In the lab, BaTiO3 (P4mm) shows a longitudinal speed of sound of 5.65 km/s (density 5.5 g/cm3) and a transverse speed of sound of 3160 m/s, or 3.16 km/s (298 K, poled ceramic, constant D). At the PET-OMAD-S+D3(BJ) (machine-learned potential) level, cubic barium titanate (Pm3̄m, #221) shows a longitudinal sound velocity v_l (polycrystalline) of 7.290 km s⁻¹, a polycrystalline transverse sound velocity of 4.320 km s⁻¹ and a Debye temperature from elastic constants of 617.2 K. At the PET-OMAD-S (machine-learned potential) level, the point defect B_C (next to 6 Mo) in NbMo₃C₂N₂ (P3m1, #156) (1 in 8) shows a substitutional energy of 0.20 eV. At the PBE+D3(BJ) level, a 2D slab of WSSe (Pm, #6) (2 layers) shows a mean distance to the closest neighbouring atom of 2.451 Å, a vertical distance between the top and bottom atoms of 9.630 Å and a mean interlayer distance of 6.325 Å. According to PET-OMAD-S (machine-learned potential), the neutral point defect V_Nb (next to 3 C and 3 N) in Nb₃CN₂ (P6̄m2, #187) (24-atom cell, from the pure elements) has a formation energy E_f of 4.73 eV. According to PBEsol, HgSbTe₂ (P6̄m2, #187) (remark: doubtful) has a density of states within about 0.2 eV of the Fermi energy of 0.675 states/eV per atom and an average Fermi velocity of 4.822 10⁵ m/s. According to TPSS, the (11-20) surface of BeCdSSe (R3m) (5.8 Å film) (remark: doubtful: it includes the strain energy of another functional's geometry) has an E_surf of 0.31 J m-2. According to PBE, a K₆Cl₅Br(110) slab (P2/m, #10) (11.8 Å film) has a calculated lowest direct band-gap energy E_dir of 3.338 eV. According to LDA, the point defect P_Se (8-fold site) in Cu₃Se₂ (Cmm2, #35) (1 in 12) has a density of states within about 0.4 eV of the Fermi energy of 0.471 states/eV per atom.